Calculated properties

We ran rev-vdW-DF2 on an ordered monolayer of the thiol C12H26S (R-SH → RS* + H*, R = dodecyl, H* on a surface anion) on clean anatase TiO2(101) surface (2.58 molecules/nm², 1 per cell) (remark: protons moved, so the layer isn't quite the equation's product) and found that its number of tail bonds in the gauche conformation is 0 per cell, its avg. no. of bonds to substrate is 1 per molecule and its adsorbate sulfur to surface titanium bond length is 2.70 angstrom.

When the gas-phase abstraction Ir(MeCp)(cod) + OH → Ir(cyclo[CH2CH2CHCHCH2CHCHCH])(MeCp) + H2O (cod: 1,5-cyclooctadiene) is calculated with transition-state theory with Eckart tunneling on r²SCAN-D4//ωB97X-D3(BJ) (remark: not checked against measurements; overstated, as the saddle lies below the reactants), the log₁₀ of the rate coefficient in cm³ molecule⁻¹ s⁻¹ at 100 °C in the high-pressure limit is -9.3, the log₁₀ of the rate coefficient in cm³ molecule⁻¹ s⁻¹ at 200 °C in the high-pressure limit is -9.3, the log₁₀ of the rate coefficient in cm³ molecule⁻¹ s⁻¹ at 300 °C in the high-pressure limit is -9.7 and the log₁₀ of the rate coefficient in cm³ molecule⁻¹ s⁻¹ at 400 °C in the high-pressure limit is -10.1.

We ran r²SCAN-D4//ωB97X-D3(BJ) on the gas-phase dissociative electron attachment e⁻ + SiPh(OMe)3 → Si(OMe)3⁻ + Ph (remark: not checked against measurements) and found that its thermochemical threshold at 0 K is 2.99 eV.

We ran binary-encounter-Bethe (BEB) theory on Hartree-Fock orbitals with an ωB97M-V threshold on gaseous TiCl3(OEt) (name: trichloro(ethoxo)titanium) (remark: not checked against measurements; Hartree-Fock's electronic state may differ from DFT's) and found that its electron-impact TICS at 12 eV is 0.0987 Å², its electron-impact TICS at 15 eV is 1.43 Å², its electron-impact TICS at 20 eV is 5.59 Å², its electron-impact TICS at 30 eV is 11.6 Å², its electron-impact TICS at 50 eV is 16.7 Å² and its electron-impact TICS at 70 eV is 18.0 Å².

We ran ωB97M-V//r²SCAN+rVV10 on EtSH adsorbed on bare β-Ga2O3(010) (molecular adsorption, coverage 0.73 nm⁻²) (remark: not checked against measurements; the surface is metastable, as it has a lower form; at best metastable, as a reacted form is lower in r2SCAN+rVV10) and found that its adsorption energy (negative if bound) is -1.60 eV.

We ran HSE06-D3//r²SCAN+rVV10 on HfCl4 adsorbed on monolayer WS2 (freestanding) (molecular adsorption, coverage 0.72 nm⁻²) (remark: not checked against measurements) and found that its adsorption energy (negative if bound) is -0.79 eV.

When O on P's site next to Zn on Ga's site in zinc-blende GaP [F-43m] (net spin 1 μB at charge -1 and 0 μB at charge -2) is calculated with HISS (remark: one charge is never the lowest (negative U); the pair isn't bound at some charges; one vibration describes it poorly; such barriers missed their lab check, and real ones can be far lower), the classical barrier to electron trapping by the defect in charge state -1, from configuration-coordinate curves is 0.11 eV.

We ran B3LYP-D4/C-PCM with 12 explicit outer waters on the aqueous [NbCl6]⁻ ion (octahedral, spin multiplicity 1) and found that its mean distance from niobium to the coordinated chlorine atoms is 2.380 angstrom, its number of hydrogen bonds accepted from the solute by outer-shell water molecules is 0.00 and its no. of H-bonds accepted from outer H₂O is 2.

When gaseous TiF2Cl2⁻ (doublet, anion of: dichlorodifluorotitanium) is calculated with ωB97X-D3(BJ), the central atom–ligand distance d(Ti–F) is 1.822 angstrom, the central atom–ligand distance d(Ti–Cl) is 2.329 angstrom, the Cl-Ti-Cl bond angle is 110 deg, the chlorine–titanium–fluorine angle is 106 deg and the F-Ti-F bond angle is 122 deg.

When a suspended (110)-oriented film, 1.06 nm in thickness, of AlIr [Pm-3m, no. 221] (5 atomic layers thick, top surface covered by an ordered hydrogen overlayer at 7.9 atoms nm⁻², T = 300 K, current ∥ [1-10]) is calculated with RPBE on rescaled r²SCAN geometries (remark: not checked against measurements), the ballistic conductance per unit width at E − E_F = -0.2 eV is 6.95 G₀/nm, the ballistic conductance per unit width at E − E_F = -0.1 eV is 6.23 G₀/nm, the ballistic conductance per unit width at E − E_F = +0.1 eV is 5.31 G₀/nm and the ballistic conductance per unit width at E − E_F = +0.2 eV is 5.13 G₀/nm.

When CH2OH adsorbed on Mo(110) precovered with 1.7 PhEt per nm² (1.75 nm² cell, PhEt: ethylbenzene) is calculated with rev-vdW-DF2 (remark: the search may have missed a lower arrangement of the layer), the net charge of the adsorbed species by Bader analysis is -0.57 e, the work function change upon adsorption, ΔΦ is -0.10 eV and the highest harmonic vibrational frequency of the adsorbate is 3511 cm⁻¹.

When P on Si's site next to interstitial H in alpha-quartz SiO2 [P3221] (in its lowest form at each charge) is calculated with HSE06 (remark: it may have changed its form; not checked against measurements), the change in defect formation energy at +2% biaxial strain in the (001) plane for charge state 0 is -17 meV.

We ran r²SCAN+rVV10 on rock salt-type AlN:Mg,Si (8.33% Mg, 8.33% Si, relative to all cations) (stress-free, Al40Mg4Si4N48 SQS supercell, one configuration) (remark: this method missed its lab check) and found that its energy difference from the wurtzite phase, E − E_wurtzite is 292.3 meV per formula unit.

We ran scalar-relativistic r²SCAN on a free pair of neutral beryllium and silicon atoms (projectile: Si, target: Be at rest, energy: lab frame, scattering: classical, potential: repulsive part, state: lowest found) (remark: not checked against measurements) and found that its nuclear stopping cross section at 412 eV is 239 eV Å², its nuclear stopping cross section at 1235 eV is 344 eV Å², its nuclear stopping cross section at 4116 eV is 431 eV Å² and its nuclear stopping cross section at 12349 eV is 409 eV Å².

When a carbon–fluorine defect pair (C_O–F_O) in monoclinic hafnium(IV) oxide (charge 0, spin 1/2, on the O site with 4 Hf at a mean 2.20 Å and the O site with 3 Hf at a mean 2.08 Å, about C1 symmetry, nucleus: O with 4 Hf at 2.15 to 2.29 Å, 2.57 Å from the atom with the most spin) is calculated with DD-PBE0 on HSE06 geometries (remark: this charge is never the stable one), the a_iso(¹⁷O) is -27.0 MHz, the oxygen-17 anisotropic hyperfine constant b, defined by A∥ = a + 2b is -10.2 MHz, the ¹⁷O quadrupolar coupling constant C_Q is -1.01 MHz and the N↑ − N↓ in the atom's Voronoi cell is 0.066 electrons.

When a free pair of neutral iron and selenium atoms (lowest-energy state found, with respect to the isolated atoms) is calculated with scalar-relativistic Hartree-Fock (remark: not checked against measurements), the V(r = 2 Å) is 0.119 eV.